Compound & System & Theory & Remark & Energy of the transition state relative to the gas-phase reactant [eV] \\
\hline
Ru(acac)3* ⟶ Ru(acac)2* + acac* over Ru(0001) at a precoverage of 3.1 C$_{2}$H$_{5}$ nm⁻² & 1.59 nm² cell, acac: acetylacetonate & optB88-vdW//rev-vdW-DF2 & the same calculation in rev-vdW-DF2 missed its lab check on clean surfaces' barriers; a lower path may have been missed; any barrier to entering the layer is left out; only an estimate, as no saddle converged & -1.59 \\